Calculated properties

gaseous ZnCl(OH), name: chloro(hydroxo)zinc | G0W0@ωB97X-D3(BJ)//ωB97X-D3(BJ) (remark: not checked against measurements) | binding energy of occupied level 2 (counted from the highest, with levels of like energy grouped) 11.8 eV | binding energy of occupied level 3 (counted from the highest, with levels of like energy grouped) 12.1 eV | binding energy of occupied level 4 (counted from the highest, with levels of like energy grouped) 12.3 eV | binding energy of occupied level 5 (counted from the highest, with levels of like energy grouped) 13.4 eV | binding energy of occupied level 6 (counted from the highest, with levels of like energy grouped) 15.8 eV | binding energy of occupied level 7 (counted from the highest, with levels of like energy grouped) 18.5 eV
corundum (Al2O3), zinc substitutional on aluminum paired with a gallium substitutional on aluminum (ZnAl–GaAl), charge +1, spin 1, about C1 symmetry, nucleus: Ga with 6 O at 1.88 to 2.08 Å, part of the defect, 4.92 Å from the atom with the most spin | PBEsol on HSE06 geometries (remark: HSE06, which gave the structure, may spread the hole too far; the isotropic part lacks core polarization) | isotropic ⁶⁹Ga hyperfine coupling a -9.90 MHz | axial ⁶⁹Ga hyperfine coupling b (A∥ = a + 2b) 0.41 MHz
initially unpassivated silicon (111), 2×2 adatom model with rest atoms, after adsorbing 7.8 fluorine atoms per nm², reaction F(g) → F(surface), cell area 1.53 nm² | r²SCAN+rVV10 (remark: this method missed its lab check on metals; a rebuilt layer, which a real surface needn't reach) | mean reaction energy (from zero up to this coverage) -5.59 eV
methyl alcohol adsorbed on an uncovered niobium (110) surface, 0.81 intact molecules per nm² | r²SCAN+rVV10 (remark: at best metastable, as a reacted form is lower in r2SCAN+rVV10) | net Bader charge on the adsorbate -0.09 e | work function change on adsorption -0.72 eV
single Cs atom on freestanding 1H-phase WSe2 monolayer with both Se atoms removed from each of two neighbouring columns | RPBE on r²SCAN+rVV10 geometries (remark: the same calculation in r2SCAN+rVV10 missed its lab check) | binding energy (at its deepest site, against the free atom, positive if bound) 2.06 eV | energy relative to the free atom (at the transition state for passing through) 2.15 eV | energy relative to an adatom on the pristine sheet (at its deepest site) -1.44 eV | energy relative to an adatom on the pristine sheet (at the transition state for passing through) 2.78 eV
gas-phase ligand exchange between TiF4 and SiCl(CH3)3 to form TiClF3 and SiF(CH3)3 | transition-state theory with Eckart tunneling on r²SCAN-D4//ωB97X-D3(BJ) (remark: not checked against measurements) | log10 of the rate constant in cm³ molecule⁻¹ s⁻¹ (100 °C, high-pressure limit) -24.2 | log10 of the rate constant in cm³ molecule⁻¹ s⁻¹ (200 °C, high-pressure limit) -22.3 | log10 of the rate constant in cm³ molecule⁻¹ s⁻¹ (300 °C, high-pressure limit) -21.0 | log10 of the rate constant in cm³ molecule⁻¹ s⁻¹ (400 °C, high-pressure limit) -20.0
clean Ir(111), surface Ir atom (bonded to 9 Ir, and to Cl of the adsorbate; level with the adsorbate-free surface's top heavy atom; one of 6 alike) beside the adsorbed product of the step WCl4* → WCl3* + Cl* (earlier: WCl5 dissociates at its bond to Cl), surface concentration Γ = 0.98 nm⁻² | PBEsol ΔSCF on r²SCAN+rVV10 geometries (remark: its lab check passed, but had no case like this; the product may have lower forms) | core-level Ir 4f7/2 binding energy (from the Fermi level, calibrated to one measured line) 60.48 eV | core-level Ir 4f7/2 binding-energy shift (relative to the substrate's own line) -0.32 eV
supported Sb_3 cluster on bare GaAs(110), putative global minimum, unreacted with the surface | r²SCAN+rVV10 (remark: this method missed its lab check) | binding energy per atom against isolated adatoms (positive if bound) 0.62 eV | energy to detach one atom as an isolated adatom 1.01 eV | binding energy per atom against free atoms (positive if bound) 2.53 eV